First-principles data

Crystal	Space group	System	Theory	Remark	γ_surf [J/m2]
MgPd7Sb2As2	C2/m	(001) surface, 15.0 Å film	PBEsol	-	1.20
La3PAs2 (100) surface	Immm, orthorhombic	8.6 Å slab	BEEF-vdW	doubtful: it includes the strain energy of another functional's geometry	1.14